Simulation summary

Formula; Case; Functional; Remark; ¹⁷O quadrupolar coupling constant C_Q [MHz]; EFG tensor asymmetry
amorphous In-Ga-Zn oxide (In:Ga:Zn = 5:1:6); "O atom (bonded to 2 In and 2 Zn; 3.53 Å from the defect) at interstitial H (charge +1; as a hydroxyl; nearest metals Zn at 2.4 Å, Ga at 2.6 Å, Zn at 2.6 Å, Zn at 2.7 Å and In at 2.8 Å)"; DFT-r2SCAN; "such values missed their lab check; a learned potential made the glass"; -1.99; 0.14